Simulation summary

[r2SCAN (VASP)] Ge (Fd-3m), interstitial Pd at the coherent twin boundary on (111), charge 0 (remark: not checked against measurements; the reference site may not be converged): minimum segregation energy over the fault sites (E_seg < 0 when bound) = -0.107 eV
[PBEsol on r2SCAN geometries] Au (gold) (Fm-3m), Mo substituting for Au at the unstable stacking fault for 1/6[11-2] slip on (111) (remark: not checked against measurements; this method finds another magnetic state): ΔE_seg (site adjacent to the fault plane, nearest position, negative = segregation favored) = 0.150 eV, ΔE_seg (most favorable site near the fault, negative = segregation favored) = 0.011 eV
[PBEsol on r2SCAN geometries] Al (Fm-3m), Co on Al's site at the top of the slip by 1/6[11-2] on (111) (remark: not checked against measurements): ΔE_seg (site adjacent to the fault plane, nearest position, negative = segregation favored) = 0.027 eV, ΔE_seg (most favorable site near the fault, negative = segregation favored) = -0.044 eV
[r2SCAN (VASP)] SiC (silicon carbide) (P6_3mc), O_C at the (4,1) SF on (0001), 4H polytype, Zhdanov numbers counted towards the Si face, charge 0 (remark: not checked against measurements; a lower structure may be missing): stacking-fault segregation energy (site closest to the fault plane, bulk k-site reference, negative if favorable) = -0.273 eV
[rev-vdW-DF2] one nitrogen atom incorporated on the cobalt sublattice of CoSi at 0.1 Å below the Co/Si-terminated (100) face, N relaxes off the site (remark: this method missed its lab check on pure metals): impurity segregation energy, E(this site) − E(same site type 4.3 Å deep) = -2.82 eV
[RPBE on r2SCAN geometries] WSi2 (tungsten disilicide) (I4/mmm), Ti substituting for W at the (110) stacking fault, with a shift of 1/4[1-11] (remark: not checked against measurements): ΔE_seg (site adjacent to the fault plane, nearest position, negative = segregation favored) = -0.293 eV
[RPBE on r2SCAN geometries] TaSi2 (tantalum disilicide) (P6_222), Zr substituting for Ta at the (0001) stacking fault, with a shift of 1/6[2-1-10] (remark: not checked against measurements): ΔE_seg (site adjacent to the fault plane, nearest position, negative = segregation favored) = -0.020 eV
[PBEsol on r2SCAN geometries] Mo (molybdenum) (Im-3m), Si substituting for Mo at the unstable stacking fault for 1/2[1-11] slip on (110) (remark: not checked against measurements): ΔE_seg (site adjacent to the fault plane, nearest position, negative = segregation favored) = -0.597 eV